Relaxed structures from a DFT study of Li on Ga's site next to Mg on Ga's site in GaN (P63mc)

They can include metastable forms and reference structures, such as a clean host or a free molecule. Learned potentials proposed many of the starting structures, and made any amorphous part.

A periodic cell (Ga76LiMgN78, charge -1, net moment 2 μB), relaxed in HSE06:
156
Lattice="11.1438 -2.7574 5.1846 -1.592 -8.2721 10.3692 6.3679 -5.5148 -10.3692" pbc="T T T"
N 7.965 -6.431 -8.417
Ga 6.376 -7.349 -7.774
N 6.37 -7.351 -5.829
N 9.554 -7.351 -5.826
N 12.734 -7.349 -5.815
N 4.774 -4.598 -5.834
Ga 6.372 -9.184 -5.178
Ga 9.554 -9.186 -5.179
Ga 4.783 -6.438 -5.19
Ga 11.14 -6.432 -5.181
Ga 7.962 -6.439 -5.138
N 6.162 -3.556 -3.297
N 6.354 -9.209 -3.227
N 9.561 -9.204 -3.227
N 12.74 -9.192 -3.236
N 15.926 -9.191 -3.233
N 4.768 -6.456 -3.242
N 7.947 -6.497 -3.233
N 11.142 -6.433 -3.228
N 3.166 -3.673 -3.246
Li 8.057 -4.652 -2.676
Ga 4.773 -10.117 -2.591
Ga 7.959 -10.103 -2.596
Ga 11.149 -10.111 -2.596
Ga 14.33 -10.106 -2.597
Ga 6.387 -7.35 -2.597
Ga 12.727 -7.351 -2.6
Ga 15.918 -7.356 -2.603
Ga 9.527 -7.342 -2.605
Ga 4.71 -4.649 -2.563
N 4.682 -4.652 -0.666
N 6.367 -12.869 -0.639
N 4.771 -10.119 -0.635
N 7.957 -10.108 -0.639
N 11.154 -10.117 -0.64
N 14.333 -10.105 -0.642
N 3.17 -7.376 -0.637
N 6.36 -7.364 -0.634
N 9.571 -7.379 -0.64
N 12.739 -7.357 -0.642
N 11.178 -4.598 -0.64
N 3.186 -1.839 -0.64
N 8.042 -4.642 -0.483
Ga 4.775 -11.955 0.001
Ga 11.149 -11.953 -0.003
Ga 7.954 -11.942 0.001
Ga 14.336 -11.941 0.001
Ga 6.362 -9.195 -0.004
Ga 9.561 -9.206 -0.005
Ga 12.74 -9.193 -0.002
Ga 7.974 -6.494 0.001
Ga 4.763 -6.438 -0.003
Ga 11.145 -6.435 -0.009
Ga 14.327 -6.435 -0.011
Ga 3.172 -3.691 -0.004
Mg 6.313 -3.645 -0.039
Ga 1.598 -0.921 0
N 11.14 -6.435 1.95
N 9.552 -14.704 1.953
N 4.78 -11.951 1.957
N 11.143 -11.952 1.953
N 14.324 -11.957 1.955
N 7.959 -11.949 1.954
N 3.187 -9.193 1.953
N 6.371 -9.194 1.951
N 9.555 -9.198 1.952
N 12.735 -9.196 1.954
N 1.594 -6.432 1.953
N 4.774 -6.439 1.956
N 7.962 -6.447 1.961
N 3.183 -3.677 1.954
N 6.374 -3.682 2.012
N 9.563 -3.676 1.963
Ga 6.375 -12.871 2.601
Ga 9.55 -12.872 2.596
Ga 12.732 -12.875 2.593
Ga 4.78 -10.107 2.581
Ga 7.962 -10.113 2.595
Ga 11.143 -10.117 2.594
Ga 14.325 -10.124 2.596
Ga 3.185 -7.351 2.589
Ga 6.363 -7.354 2.59
Ga 9.553 -7.36 2.594
Ga 12.722 -7.358 2.594
Ga 1.596 -4.592 2.593
Ga 4.79 -4.591 2.59
Ga 7.952 -4.593 2.587
Ga 11.15 -4.598 2.593
Ga 6.369 -1.855 2.59
Ga 3.189 -1.84 2.593
N 14.327 -15.627 4.549
N 9.549 -12.868 4.544
N 12.73 -12.874 4.547
N 1.605 -10.112 4.542
N 4.782 -10.101 4.534
N 7.962 -10.107 4.54
N 11.14 -10.115 4.547
N 3.184 -7.35 4.544
N 9.548 -7.355 4.546
N 12.709 -7.356 4.544
N 6.367 -7.35 4.545
N 1.593 -4.592 4.547
N 11.148 -4.596 4.547
N 6.372 -12.867 4.556
N 4.771 -4.6 4.554
N 7.969 -4.601 4.553
Ga 4.781 -11.948 5.131
Ga 12.73 -14.71 5.184
Ga 11.138 -11.954 5.189
Ga 14.32 -11.96 5.184
Ga 7.965 -11.943 5.231
Ga 3.189 -9.187 5.175
Ga 6.379 -9.188 5.18
Ga 9.55 -9.194 5.192
Ga 12.733 -9.195 5.182
Ga 1.594 -6.428 5.182
Ga 4.776 -6.432 5.186
Ga 7.96 -6.434 5.184
Ga 11.135 -6.434 5.187
Ga 6.369 -3.678 5.171
Ga 9.554 -3.68 5.182
N 12.737 -14.708 7.139
N 8.009 -11.904 7.136
N 11.16 -11.949 7.14
N 3.173 -9.176 7.125
N 6.386 -9.175 7.127
N 9.564 -9.17 7.142
N 1.589 -6.431 7.136
N 4.782 -6.438 7.141
N 7.967 -6.427 7.138
N 11.149 -6.426 7.139
Ga 9.53 -12.852 7.765
Ga 12.738 -12.869 7.773
Ga 1.596 -10.111 7.778
Ga 7.971 -10.127 7.773
Ga 11.143 -10.111 7.772
Ga 4.79 -10.025 7.806
Ga 0.001 -7.353 7.775
Ga 3.181 -7.338 7.78
Ga 6.381 -7.346 7.781
Ga 9.559 -7.345 7.78
N 7.971 -10.098 9.737
N 11.15 -10.108 9.731
N 4.78 -10.001 9.703
N 3.173 -7.329 9.73
N 6.385 -7.334 9.732
N 9.559 -7.345 9.733
Ga 8.021 -11.932 10.372
Ga 11.162 -11.948 10.365
Ga 3.191 -9.175 10.365
Ga 6.369 -9.181 10.368
Ga 9.557 -9.183 10.368
N 11.149 -11.949 12.322
N 6.37 -9.192 12.327
N 9.552 -9.197 12.324
Ga 7.958 -10.11 12.961

A periodic cell (Ga76LiMgN78, charge +1, net moment 2 μB), relaxed in HSE06:
156
Lattice="11.1438 -2.7574 5.1846 -1.592 -8.2721 10.3692 6.3679 -5.5148 -10.3692" pbc="T T T"
N 7.951 -6.431 -8.429
Ga 6.364 -7.367 -7.753
N 12.698 -7.399 -5.851
N 6.368 -7.351 -5.822
N 9.539 -7.358 -5.825
N 4.778 -4.611 -5.787
Ga 6.371 -9.185 -5.187
Ga 11.148 -6.457 -5.19
Ga 4.776 -6.434 -5.169
Ga 7.959 -6.434 -5.176
N 6.376 -9.179 -3.245
N 9.546 -9.201 -3.229
N 12.732 -9.197 -3.231
N 15.929 -9.192 -3.241
N 4.778 -6.435 -3.222
N 7.962 -6.435 -3.228
N 11.151 -6.448 -3.236
N 3.177 -3.676 -3.226
N 6.37 -3.67 -3.23
Ga 4.774 -10.061 -2.566
Ga 7.944 -10.096 -2.604
Ga 11.143 -10.108 -2.595
Ga 14.318 -10.103 -2.591
Ga 9.554 -7.352 -2.604
Ga 12.758 -7.353 -2.586
Ga 6.37 -7.346 -2.583
Ga 15.947 -7.325 -2.568
Ga 4.779 -4.593 -2.602
Ga 7.957 -4.597 -2.603
N 4.783 -9.984 -0.682
N 11.147 -4.609 -0.655
N 7.952 -10.082 -0.642
N 11.139 -10.11 -0.638
N 14.33 -10.104 -0.648
N 12.734 -7.362 -0.629
N 3.193 -7.31 -0.637
N 6.386 -7.316 -0.633
N 9.551 -7.338 -0.648
N 4.779 -4.57 -0.645
N 7.959 -4.584 -0.646
N 3.15 -1.803 -0.645
Ga 11.191 -11.939 0.005
Ga 14.338 -11.935 -0.009
Ga 3.212 -9.159 -0.007
Ga 6.326 -9.156 0.007
Ga 12.743 -9.192 0.003
Ga 9.577 -9.143 0.002
Ga 4.78 -6.416 -0.004
Ga 7.963 -6.418 0
Ga 11.152 -6.445 -0.012
Ga 14.332 -6.443 -0.006
Ga 3.184 -3.694 -0.002
Ga 6.369 -3.669 -0.008
Ga 9.558 -3.696 -0.047
Ga 1.511 -1.127 0.049
Ga 8.253 -11.748 0.137
Li 4.79 -11.598 0.248
N 11.138 -11.956 1.945
N 14.329 -11.933 1.923
N 11.14 -6.469 1.94
N 3.181 -3.67 1.95
N 6.371 -3.681 1.942
N 9.565 -3.701 1.929
N 9.55 -14.706 1.953
N 7.964 -11.949 1.972
N 3.19 -9.178 1.964
N 6.367 -9.178 1.965
N 9.544 -9.205 1.95
N 12.733 -9.205 1.952
N 1.592 -6.434 1.959
N 4.774 -6.425 1.955
N 7.965 -6.43 1.958
N 4.779 -11.928 2.085
Ga 6.325 -12.851 2.601
Ga 9.574 -12.887 2.626
Ga 12.758 -12.835 2.608
Ga 4.77 -10.111 2.621
Ga 7.939 -10.081 2.623
Ga 11.144 -10.114 2.599
Ga 14.332 -10.109 2.603
Ga 3.187 -7.355 2.595
Ga 9.543 -7.368 2.591
Ga 12.741 -7.373 2.585
Ga 6.361 -7.345 2.59
Ga 11.137 -4.654 2.569
Ga 1.597 -4.604 2.598
Ga 4.776 -4.595 2.593
Ga 7.954 -4.595 2.573
Ga 6.36 -1.857 2.607
Ga 3.188 -1.839 2.602
N 15.231 -15.903 4.359
N 12.764 -12.768 4.515
N 11.132 -10.097 4.549
N 9.522 -7.391 4.545
N 12.752 -7.38 4.54
N 6.362 -7.347 4.548
N 11.133 -4.778 4.525
N 4.774 -4.608 4.547
N 7.977 -4.571 4.533
N 6.385 -12.88 4.558
N 9.565 -12.874 4.559
N 1.599 -10.111 4.561
N 4.773 -10.091 4.585
N 7.945 -10.124 4.56
N 3.177 -7.351 4.562
N 1.593 -4.6 4.553
Mg 12.638 -14.61 5.23
Ga 7.963 -11.965 5.193
Ga 4.781 -11.947 5.172
Ga 11.168 -11.936 5.181
Ga 3.181 -9.19 5.196
Ga 6.359 -9.188 5.197
Ga 9.535 -9.219 5.193
Ga 12.746 -9.21 5.186
Ga 11.14 -6.569 5.193
Ga 1.592 -6.433 5.17
Ga 4.769 -6.435 5.187
Ga 7.946 -6.447 5.178
Ga 9.607 -3.888 5.236
Ga 3.188 -3.68 5.183
Ga 6.354 -3.67 5.187
N 7.965 -11.953 7.144
N 11.154 -11.956 7.14
N 6.366 -9.186 7.15
N 9.549 -9.197 7.148
N 4.761 -6.437 7.147
N 7.953 -6.425 7.126
N 11.149 -6.445 7.138
N 12.758 -14.72 7.214
N 3.172 -9.187 7.158
N 1.552 -6.449 7.18
Ga -0.078 -7.367 7.553
Ga 9.562 -12.881 7.754
Ga 12.759 -12.88 7.78
Ga 1.587 -10.117 7.761
Ga 4.774 -10.111 7.775
Ga 7.952 -10.117 7.768
Ga 11.151 -10.121 7.764
Ga 3.174 -7.356 7.769
Ga 6.365 -7.35 7.769
Ga 9.546 -7.347 7.756
N -1.017 -7.644 9.537
N 4.761 -10.093 9.739
N 7.95 -10.111 9.733
N 11.144 -10.116 9.732
N 3.172 -7.351 9.731
N 6.375 -7.356 9.727
N 9.554 -7.324 9.695
Ga 11.144 -11.972 10.327
Ga 9.549 -9.153 10.274
Ga 3.169 -9.193 10.385
Ga 6.357 -9.187 10.364
N 9.545 -9.125 12.219
N 11.122 -11.974 12.308
N 6.388 -9.199 12.363
Ga 8.015 -10.12 12.73

A periodic cell (Ga76LiMgN78, net moment 1 μB), relaxed in HSE06:
156
Lattice="11.1438 -2.7574 5.1846 -1.592 -8.2721 10.3692 6.3679 -5.5148 -10.3692" pbc="T T T"
N 7.95 -6.437 -8.427
Ga 6.366 -7.37 -7.765
N 12.704 -7.397 -5.851
N 6.368 -7.353 -5.824
N 9.541 -7.36 -5.827
N 4.778 -4.607 -5.789
Ga 6.368 -9.188 -5.191
Ga 11.152 -6.46 -5.195
Ga 4.776 -6.433 -5.175
Ga 7.958 -6.436 -5.181
N 6.377 -9.173 -3.246
N 9.546 -9.201 -3.23
N 12.734 -9.199 -3.233
N 15.933 -9.196 -3.239
N 4.778 -6.43 -3.224
N 7.962 -6.432 -3.231
N 11.151 -6.448 -3.238
N 3.175 -3.671 -3.226
N 6.37 -3.668 -3.23
Ga 4.773 -10.07 -2.577
Ga 7.941 -10.103 -2.609
Ga 11.144 -10.109 -2.598
Ga 14.33 -10.102 -2.602
Ga 9.554 -7.352 -2.606
Ga 12.76 -7.353 -2.592
Ga 6.37 -7.344 -2.585
Ga 15.95 -7.335 -2.576
Ga 4.775 -4.587 -2.601
Ga 7.958 -4.594 -2.602
N 14.329 -10.104 -0.652
N 4.783 -9.996 -0.686
N 11.146 -4.605 -0.659
N 7.951 -10.081 -0.644
N 11.139 -10.111 -0.64
N 12.733 -7.361 -0.633
N 3.195 -7.314 -0.64
N 6.385 -7.314 -0.633
N 9.55 -7.338 -0.65
N 4.772 -4.564 -0.643
N 7.96 -4.581 -0.648
N 3.135 -1.792 -0.64
Ga 11.189 -11.944 0.001
Ga 14.338 -11.937 -0.013
Ga 3.215 -9.166 -0.012
Ga 6.321 -9.159 0.002
Ga 12.744 -9.191 -0.001
Ga 9.576 -9.144 -0.001
Ga 4.777 -6.411 -0.005
Ga 7.963 -6.413 0.001
Ga 11.152 -6.438 -0.013
Ga 14.331 -6.438 -0.007
Ga 3.17 -3.672 -0.005
Ga 6.368 -3.667 -0.007
Ga 1.471 -1.031 0.015
Ga 8.237 -11.755 0.128
Li 4.798 -11.664 0.191
N 11.138 -11.958 1.942
N 14.327 -11.928 1.92
N 9.543 -9.206 1.948
N 12.733 -9.203 1.948
N 11.139 -6.469 1.936
N 6.372 -3.682 1.942
N 9.568 -3.692 1.924
N 9.551 -14.71 1.952
N 7.961 -11.952 1.968
N 3.189 -9.179 1.96
N 6.366 -9.177 1.961
N 1.593 -6.439 1.954
N 4.773 -6.425 1.955
N 7.966 -6.426 1.958
N 3.18 -3.674 1.951
N 4.778 -11.932 2.064
Ga 6.319 -12.862 2.592
Ga 9.572 -12.89 2.619
Ga 12.761 -12.843 2.602
Ga 4.769 -10.119 2.607
Ga 7.937 -10.084 2.617
Ga 11.145 -10.116 2.595
Ga 14.332 -10.108 2.599
Ga 3.185 -7.357 2.597
Ga 9.546 -7.364 2.592
Ga 12.738 -7.369 2.586
Ga 6.363 -7.341 2.589
Ga 1.597 -4.61 2.6
Ga 4.778 -4.592 2.591
Ga 7.969 -4.583 2.579
Ga 11.138 -4.647 2.582
Ga 6.37 -1.854 2.604
Ga 3.179 -1.839 2.592
N 12.765 -12.773 4.511
N 11.133 -10.102 4.544
N 9.521 -7.398 4.543
N 12.753 -7.388 4.539
N 6.366 -7.341 4.547
N 11.134 -4.806 4.53
N 4.777 -4.607 4.547
N 7.994 -4.559 4.538
N 6.381 -12.88 4.554
N 9.563 -12.876 4.553
N 1.595 -10.108 4.557
N 4.773 -10.09 4.576
N 7.943 -10.127 4.554
N 3.172 -7.349 4.564
N 1.593 -4.607 4.557
Mg 12.669 -14.625 5.217
Ga 7.961 -11.968 5.187
Ga 4.781 -11.945 5.17
Ga 11.17 -11.943 5.175
Ga 3.179 -9.191 5.194
Ga 6.359 -9.184 5.19
Ga 9.534 -9.221 5.187
Ga 12.747 -9.212 5.183
Ga 11.141 -6.564 5.196
Ga 1.576 -6.443 5.189
Ga 4.769 -6.435 5.185
Ga 7.96 -6.428 5.173
Ga 9.649 -3.799 5.203
Ga 3.188 -3.682 5.181
Ga 6.368 -3.672 5.181
N 7.964 -11.955 7.136
N 11.153 -11.96 7.132
N 6.364 -9.187 7.142
N 9.548 -9.2 7.139
N 11.15 -6.455 7.143
N 4.758 -6.438 7.147
N 7.952 -6.428 7.124
N 12.76 -14.722 7.207
N 3.171 -9.188 7.157
N 1.536 -6.454 7.187
Ga -0.12 -7.349 7.671
Ga 9.562 -12.879 7.755
Ga 12.757 -12.882 7.777
Ga 1.572 -10.105 7.767
Ga 4.772 -10.107 7.778
Ga 7.951 -10.118 7.764
Ga 11.151 -10.124 7.76
Ga 3.162 -7.354 7.766
Ga 6.365 -7.352 7.768
Ga 9.545 -7.351 7.754
N -0.939 -7.703 9.478
N 4.764 -10.09 9.741
N 7.95 -10.112 9.716
N 11.142 -10.117 9.714
N 3.17 -7.35 9.73
N 6.375 -7.361 9.727
N 9.553 -7.326 9.69
Ga 7.968 -11.957 10.338
Ga 11.141 -11.961 10.343
Ga 9.548 -9.161 10.28
Ga 3.16 -9.198 10.381
Ga 6.371 -9.195 10.382
N 9.546 -9.108 12.192
N 11.119 -11.964 12.302
N 6.402 -9.205 12.369
Ga 8.056 -10.104 12.838
N 8.834 -10.448 14.669

A periodic cell (Ga76LiMgN78, charge -1, net moment 2 μB), relaxed in HSE06:
156
Lattice="11.1438 -2.7574 5.1846 -1.592 -8.2721 10.3692 6.3679 -5.5148 -10.3692" pbc="T T T"
N 7.949 -6.431 -8.416
Ga 6.371 -7.366 -7.767
N 12.728 -7.397 -5.852
N 6.374 -7.353 -5.821
N 9.553 -7.359 -5.828
N 4.78 -4.607 -5.786
Ga 6.374 -9.189 -5.187
Ga 11.173 -6.457 -5.2
Ga 4.782 -6.433 -5.173
Ga 7.969 -6.437 -5.182
N 6.381 -9.176 -3.245
N 9.551 -9.201 -3.231
N 12.738 -9.199 -3.235
N 15.93 -9.202 -3.234
N 4.783 -6.428 -3.221
N 7.969 -6.437 -3.23
N 11.158 -6.448 -3.239
N 3.177 -3.663 -3.223
N 6.373 -3.67 -3.231
Ga 4.775 -10.073 -2.574
Ga 7.948 -10.107 -2.585
Ga 11.147 -10.11 -2.594
Ga 14.33 -10.106 -2.597
Ga 9.562 -7.357 -2.599
Ga 12.77 -7.351 -2.598
Ga 6.375 -7.349 -2.583
Ga 15.957 -7.337 -2.575
Ga 4.777 -4.584 -2.599
Ga 7.963 -4.597 -2.606
N 4.789 -9.99 -0.684
N 7.962 -4.588 -0.652
N 11.154 -4.605 -0.655
N 7.967 -10.103 -0.633
N 11.154 -10.107 -0.641
N 14.335 -10.104 -0.648
N 9.559 -7.352 -0.644
N 12.741 -7.357 -0.634
N 3.196 -7.313 -0.639
N 6.389 -7.318 -0.633
N 4.771 -4.566 -0.641
N 3.13 -1.791 -0.633
Ga 8.002 -11.948 0.009
Ga 11.171 -11.941 0.002
Ga 14.341 -11.939 -0.011
Ga 3.221 -9.168 -0.013
Ga 6.349 -9.178 -0.007
Ga 9.56 -9.189 0.001
Ga 12.745 -9.189 -0.001
Ga 4.783 -6.415 -0.006
Ga 7.972 -6.424 -0.003
Ga 11.153 -6.443 -0.01
Ga 14.333 -6.433 -0.003
Ga 3.169 -3.659 -0.005
Ga 6.37 -3.669 -0.01
Ga 1.473 -0.937 0.013
Li 4.823 -11.655 0.205
N 9.553 -14.707 1.947
N 11.152 -11.951 1.947
N 14.332 -11.925 1.922
N 11.144 -6.458 1.941
N 6.373 -3.683 1.939
N 9.562 -3.697 1.914
N 7.974 -11.95 1.966
N 3.193 -9.179 1.961
N 6.374 -9.182 1.959
N 9.556 -9.2 1.952
N 12.74 -9.195 1.951
N 1.596 -6.437 1.954
N 4.777 -6.427 1.954
N 7.969 -6.432 1.955
N 3.182 -3.672 1.951
N 4.786 -11.934 2.077
Ga 9.566 -12.872 2.596
Ga 6.348 -12.849 2.593
Ga 12.76 -12.842 2.6
Ga 4.778 -10.119 2.606
Ga 7.954 -10.109 2.589
Ga 11.15 -10.115 2.594
Ga 14.335 -10.107 2.6
Ga 3.187 -7.357 2.596
Ga 6.368 -7.351 2.585
Ga 9.552 -7.366 2.59
Ga 12.741 -7.362 2.589
Ga 1.599 -4.607 2.6
Ga 4.778 -4.592 2.588
Ga 7.966 -4.591 2.575
Ga 11.137 -4.633 2.593
Ga 3.181 -1.831 2.586
Ga 6.365 -1.849 2.598
N 15.006 -15.94 4.313
N 9.573 -12.878 4.547
N 12.778 -12.788 4.513
N 7.951 -10.127 4.547
N 11.142 -10.107 4.547
N 9.53 -7.395 4.544
N 12.752 -7.383 4.541
N 6.364 -7.35 4.544
N 11.135 -4.778 4.542
N 4.776 -4.609 4.543
N 7.973 -4.587 4.535
N 6.387 -12.88 4.564
N 1.593 -10.104 4.559
N 4.773 -10.091 4.577
N 3.173 -7.349 4.56
N 1.596 -4.605 4.553
Mg 12.759 -14.669 5.187
Ga 7.974 -11.968 5.181
Ga 11.182 -11.957 5.17
Ga 4.786 -11.947 5.169
Ga 3.18 -9.189 5.196
Ga 6.366 -9.192 5.185
Ga 9.541 -9.222 5.181
Ga 12.749 -9.208 5.183
Ga 11.147 -6.542 5.195
Ga 1.577 -6.441 5.198
Ga 4.769 -6.438 5.185
Ga 7.956 -6.443 5.173
Ga 9.612 -3.817 5.206
Ga 3.189 -3.681 5.182
Ga 6.365 -3.674 5.178
N 7.972 -11.956 7.137
N 11.16 -11.96 7.13
N 6.367 -9.188 7.14
N 9.552 -9.201 7.137
N 11.152 -6.453 7.144
N 4.763 -6.437 7.14
N 7.956 -6.432 7.125
N 12.77 -14.723 7.199
N 3.171 -9.186 7.153
N 1.542 -6.449 7.176
Ga 9.57 -12.88 7.758
Ga 12.76 -12.886 7.774
Ga 1.569 -10.092 7.779
Ga 4.771 -10.106 7.775
Ga 7.956 -10.118 7.764
Ga 11.154 -10.125 7.76
Ga 3.165 -7.351 7.785
Ga 6.364 -7.352 7.772
Ga 9.549 -7.353 7.757
Ga -0.12 -7.324 7.761
N -1.14 -7.685 9.494
N 4.766 -10.099 9.734
N 7.953 -10.112 9.716
N 11.144 -10.114 9.713
N 6.384 -7.353 9.725
N 3.226 -7.348 9.73
N 9.559 -7.328 9.694
Ga 7.969 -11.961 10.333
Ga 9.553 -9.164 10.295
Ga 11.142 -11.949 10.364
Ga 3.162 -9.18 10.368
Ga 6.365 -9.188 10.367
N 9.538 -9.114 12.205
N 11.117 -11.939 12.325
N 6.384 -9.196 12.345
Ga 8.021 -10.103 12.817

A periodic cell (Ga76LiMgN78, net moment 1 μB), relaxed in HSE06:
156
Lattice="11.1438 -2.7574 5.1846 -1.592 -8.2721 10.3692 6.3679 -5.5148 -10.3692" pbc="T T T"
N 7.962 -6.435 -8.415
Ga 6.373 -7.353 -7.774
N 9.552 -7.351 -5.825
N 12.734 -7.353 -5.817
N 6.372 -7.35 -5.826
N 4.771 -4.599 -5.836
Ga 6.373 -9.184 -5.178
Ga 9.553 -9.19 -5.182
Ga 4.781 -6.439 -5.19
Ga 11.142 -6.443 -5.188
Ga 7.962 -6.444 -5.14
N 6.167 -3.555 -3.295
N 6.36 -9.196 -3.227
N 9.558 -9.2 -3.228
N 12.739 -9.199 -3.237
N 15.924 -9.195 -3.232
N 4.772 -6.452 -3.243
N 7.961 -6.455 -3.228
N 11.144 -6.445 -3.231
N 3.163 -3.67 -3.248
Ga 4.777 -10.11 -2.59
Ga 7.958 -10.102 -2.595
Ga 11.145 -10.11 -2.596
Ga 14.33 -10.11 -2.596
Ga 12.735 -7.369 -2.598
Ga 15.916 -7.36 -2.605
Ga 6.391 -7.34 -2.597
Ga 9.524 -7.345 -2.6
Ga 4.699 -4.649 -2.564
Li 7.886 -4.639 -2.597
N 4.682 -4.651 -0.669
N 6.366 -12.869 -0.636
N 4.772 -10.117 -0.636
N 7.956 -10.107 -0.638
N 11.152 -10.115 -0.641
N 14.333 -10.107 -0.643
N 3.17 -7.376 -0.639
N 6.363 -7.357 -0.636
N 9.567 -7.374 -0.639
N 12.737 -7.359 -0.643
N 11.175 -4.604 -0.634
N 3.184 -1.84 -0.639
N 8.054 -4.64 -0.528
Ga 4.774 -11.953 -0.001
Ga 11.147 -11.951 -0.005
Ga 7.952 -11.941 0
Ga 14.335 -11.941 0.002
Ga 6.362 -9.191 -0.008
Ga 9.559 -9.206 -0.006
Ga 12.74 -9.196 -0.002
Ga 7.973 -6.491 0.011
Ga 4.761 -6.438 -0.004
Ga 11.146 -6.448 0.003
Ga 14.323 -6.436 -0.012
Ga 3.17 -3.691 -0.004
Mg 6.306 -3.644 -0.042
Ga 1.596 -0.923 0
N 6.367 -9.191 1.949
N 9.552 -14.71 1.952
N 4.775 -11.951 1.957
N 7.958 -11.95 1.959
N 11.145 -11.953 1.951
N 14.326 -11.956 1.954
N 3.181 -9.193 1.951
N 9.556 -9.196 1.952
N 12.737 -9.196 1.954
N 1.589 -6.435 1.952
N 4.771 -6.44 1.954
N 7.962 -6.445 1.964
N 11.14 -6.435 1.954
N 3.182 -3.679 1.953
N 6.38 -3.687 2.004
N 9.564 -3.676 1.967
Ga 6.367 -12.875 2.585
Ga 9.557 -12.877 2.579
Ga 12.735 -12.873 2.592
Ga 4.777 -10.106 2.577
Ga 7.96 -10.106 2.577
Ga 11.145 -10.117 2.59
Ga 14.327 -10.124 2.595
Ga 3.184 -7.35 2.588
Ga 6.361 -7.351 2.589
Ga 9.552 -7.359 2.596
Ga 12.722 -7.361 2.597
Ga 1.596 -4.594 2.593
Ga 4.789 -4.593 2.586
Ga 7.953 -4.595 2.594
Ga 11.151 -4.6 2.6
Ga 6.37 -1.859 2.588
Ga 3.187 -1.843 2.592
N 9.555 -12.874 4.537
N 12.731 -12.876 4.547
N 1.6 -10.112 4.539
N 4.778 -10.1 4.533
N 7.96 -10.104 4.535
N 11.139 -10.116 4.546
N 3.181 -7.35 4.542
N 6.365 -7.35 4.545
N 9.546 -7.358 4.549
N 12.709 -7.357 4.545
N 1.591 -4.593 4.547
N 11.147 -4.598 4.55
N 14.327 -15.628 4.551
N 6.364 -12.867 4.557
N 4.77 -4.6 4.551
N 7.97 -4.602 4.555
Ga 4.767 -11.943 5.124
Ga 7.962 -11.949 5.12
Ga 12.73 -14.713 5.181
Ga 11.144 -11.953 5.176
Ga 14.321 -11.958 5.181
Ga 3.184 -9.184 5.172
Ga 6.37 -9.184 5.173
Ga 9.553 -9.193 5.178
Ga 12.735 -9.195 5.18
Ga 1.594 -6.427 5.184
Ga 4.773 -6.431 5.183
Ga 7.958 -6.434 5.184
Ga 11.135 -6.436 5.187
Ga 6.368 -3.682 5.17
Ga 9.554 -3.681 5.185
N 12.733 -14.711 7.137
N 11.149 -11.948 7.134
N 8.134 -11.845 7.075
N 3.166 -9.176 7.122
N 6.376 -9.176 7.126
N 9.557 -9.19 7.137
N 1.586 -6.43 7.137
N 4.776 -6.438 7.139
N 7.965 -6.435 7.138
N 11.145 -6.434 7.14
Ga 9.6 -12.912 7.798
Ga 12.746 -12.876 7.773
Ga 1.59 -10.111 7.781
Ga 11.149 -10.11 7.78
Ga 4.774 -10.016 7.812
Ga 7.953 -10.046 7.813
Ga 0 -7.352 7.78
Ga 3.176 -7.335 7.782
Ga 6.371 -7.334 7.782
Ga 9.557 -7.34 7.782
N 7.966 -10.101 9.744
N 11.146 -10.11 9.732
N 4.778 -10.002 9.705
N 3.171 -7.33 9.732
N 6.384 -7.335 9.731
N 9.558 -7.349 9.732
Ga 8.023 -11.934 10.392
Ga 11.166 -11.945 10.375
Ga 3.186 -9.176 10.365
Ga 6.358 -9.175 10.379
Ga 9.562 -9.18 10.379
N 11.146 -11.948 12.325
N 6.37 -9.192 12.331
N 9.552 -9.193 12.328
Ga 7.959 -10.107 12.967
